Calculations on the reaction C3H9OSi* + H* → C3H10OSi at a full inhibitor layer of (dimethylamino)trimethylsilane (bound by SiMe3(NMe2) + H* → SiC3H9* + C2H7N; 2.5 per nm²) on alpha-cristobalite SiO2(101) with 4.9 surface hydroxyls per nm² present as single silanols (1.63 nm² cell) with transition-state theory on r²SCAN+rVV10 (remark: this method missed its lab check on layers' densities and losses; no saddle was found) yield a base-10 logarithm of the per-site net rate in s⁻¹ at 150 °C, assuming no competing reactions of -43.0, a base-10 logarithm of the per-site net rate in s⁻¹ at 250 °C, assuming no competing reactions of -31.3, a base-10 logarithm of the per-site net rate in s⁻¹ at 350 °C, assuming no competing reactions of -23.3 and a base-10 logarithm of the per-site net rate in s⁻¹ at 450 °C, assuming no competing reactions of -17.6.